Computed values

[r2SCAN+rVV10] SiO2(101) (α-cristobalite, 4.9 single silanols/nm²), reaction Ge-O-H* + AlMe3 → Ge-O-AlMe2* + CH4 (next cycle's ligand exchange; following O-H* + GeCl4 → O-GeCl3* + HCl and then O-GeCl3* + H2O → O-GeCl2(OH)* + HCl and then O-GeCl2(OH)* + H2O → O-GeCl(OH)2* + HCl and then O-GeCl(OH)2* + H2O → O-Ge(OH)3* + HCl; the grafted Ge is bonded to one O of the surface), 1.63 nm² cell (remark: this method missed its lab check on barriers): activation energy from the adsorbed state = 0.53 eV, relative energy of the TS (separated reactants = 0) = -0.72 eV, E(TS) − E(adsorbed products) = 1.61 eV